DFT results

- Si–N bond scission by aqueous HF/H3PO4 in the SiN_x model cluster Si(OH)3-NH2, 3 further explicit waters, etchant at 1 mol/L, its parts already together, associative path: ωB97M-V/SMD//B3LYP-D4 (remark: this method missed its lab check) electronic energy change on forming the reactant complex from the isolated reactants -75.3 kJ/mol, electronic energy of the first transition structure (Si–F formation accompanied by H transfer) measured from the reactants at infinite separation -70.1 kJ/mol, electronic energy of the adduct intermediate relative to the separated reactants -129.7 kJ/mol, electronic energy ΔE of the second TS (rupture of the Si–N bond) measured from the separated reactants -89.6 kJ/mol, electronic energy change from the isolated reactants to the product complex -158.8 kJ/mol
- cleavage of the Ti–O bond by H2SO4 in water for the Ti(OH)3-OTi(OH)3 cluster model of TiO2, 3 further explicit waters, etchant at 1 mol/L, its parts already together, a path on which the metal first binds the new group: ωB97M-V/SMD//B3LYP-D4 (remark: this method missed its lab check; includes the metal's uptake of water; the metal may hold too few waters; forms with a further bridge, which can be much lower, were left out) electronic energy change on forming the reactant complex from the isolated reactants -106.5 kJ/mol, electronic energy of transition state 1 (titanium–oxygen bond formation) referenced to the infinitely separated reactants -44.5 kJ/mol, INT electronic energy vs. separated reactants (non-water ligand added to metal, target bond unbroken) -115.4 kJ/mol, electronic energy ΔE of the second TS (rupture of the Ti–O bond) measured from the separated reactants -98.4 kJ/mol, electronic energy change from the isolated reactants to the product complex -101.5 kJ/mol
- aqueous cleavage of the Si-O bond of Si(OH)2-O in the ring Si(OH)2O(Si(OH)2O) (a cluster model of strained SiO2) by water (helped by H3PO4), 3 further explicit waters, etchant at 1 mol/L, associative path: ωB97M-V/SMD//B3LYP-D4 (remark: this method missed its lab check) electronic energy change on forming the reactant complex from the isolated reactants -51.4 kJ/mol, electronic energy of transition state 1 (silicon–oxygen bond formation) referenced to the infinitely separated reactants -42.8 kJ/mol, Eel(INT1, adduct) − Eel(separated reactants) -69.7 kJ/mol, electronic energy of TS2 (H transfer) relative to the separated reactants -52.8 kJ/mol, electronic energy of the addition intermediate Int2 relative to the separated-reactant asymptote -53.2 kJ/mol, electronic energy of TS3 (Si–O bond cleavage and H transfer) relative to separated reactants -53.9 kJ/mol
- the aqueous cleavage of the Si-O bond of Si(OH)3-OCH3 (a cluster model of deposited SiO2) by HF2⁻, 3 further explicit waters, etchant at 1 mol/L, associative path: ωB97M-V/SMD//B3LYP-D4 (remark: this method missed its lab check) electronic energy change on forming the reactant complex from the isolated reactants -60.9 kJ/mol, electronic energy of the first transition structure (Si–F formation accompanied by H transfer) measured from the reactants at infinite separation -30.8 kJ/mol, Eel(INT1, adduct) − Eel(separated reactants) -54.9 kJ/mol, electronic energy of TS2 (H transfer) relative to the separated reactants -25.9 kJ/mol, electronic energy of the addition intermediate Int2 relative to the separated-reactant asymptote -57.8 kJ/mol, electronic energy of the silicon–oxygen bond cleavage transition state (TS3) referenced to the infinitely separated reactants -55.5 kJ/mol